According to r²SCAN, tetragonal Ca-Pd-Bi compound CaPd6Bi [P4/mmm, tetragonal] has a calculated band gap with spin-orbit coupling of 0.00 eV.
According to r2SCAN+rVV10, monoclinic Fr4CmO4 [C2/m, monoclinic] has a net moment of 0.00 μB per formula unit.
According to r²SCAN, monoclinic neodymium titanium oxide Nd2Ti4O11 [C2/c, monoclinic] (remark: 4f levels left out) has a gap slope with pressure of 10.7 meV/GPa, a calculated gap slope with log volume of -1.59 eV and a hydrostatic bulk modulus of 148 GPa.
According to r²SCAN, monoclinic vanadia [C2/m, monoclinic] has a mean electron effective mass of 2.80 electron masses.
According to r²SCAN, MgHfRh2Ga2 [P-3m1] has a nearest neighbours (Rh–Ga) of 2.50 Å, a nearest neighbours (Mg–Ga) of 2.89 Å and a nearest neighbours (Hf–Rh) of 2.92 Å.
According to r²SCAN, monoclinic EuI2·2H2O [C2/c, monoclinic] has an energy above hull of 0.0 meV/atom, a cohesive energy of 3.53 eV/atom, a density of 4.58 g/cm³ and a formation energy with spin-orbit coupling of -1.334 eV/atom.
According to r2SCAN+U+rVV10, orthorhombic indium vanadium bromide InVBr3 [Pnma, orthorhombic] has a field gradient Vzz (In) of -3.22 ×10²¹ V/m², a field gradient's asymmetry (In) of 0.58, a quadrupole coupling size (In) of 60.1 MHz, a highest NQR line (In) of 9.73 MHz, a field gradient Vzz (V) of 0.60 ×10²¹ V/m² and a field gradient's asymmetry (V) of 0.86.
According to r²SCAN, orthorhombic tantalum indium carbide Ta3InC [Cmcm, orthorhombic] has a field gradient Vzz (In) of 18.0 ×10²¹ V/m², a field gradient's asymmetry (In) of 0.62, a quadrupole coupling size (In) of 336 MHz, a highest NQR line (In) of 54.3 MHz, a field gradient Vzz (C) of 1.47 ×10²¹ V/m² and a field gradient's asymmetry (C) of 0.15.